Simulation summary

Within DFT-r2SCAN, an O atom (of a hydroxyl; neighbours Zn at 1.99 Å (which has 4 O), In at 2.19 Å (4 O); H at 0.968 Å; 0.97 Å from the defect) at interstitial H (charge -1; as a hydroxyl; nearest metals In at 2.6 Å, Zn at 2.6 Å, Ga at 3.0 Å, Ga at 3.0 Å and Ga at 3.1 Å) in low-density amorphous InGaZnO₄ (5.24 g/cm³) (remark: such values missed their lab check; a learned potential made the glass; metals trap two of the electrons, and in HSE06 such forms are almost never as stable as charge +1) is found to have an oxygen-17 quadrupolar coupling C_Q of -6.49 MHz and a quadrupole asymmetry parameter η of 0.62.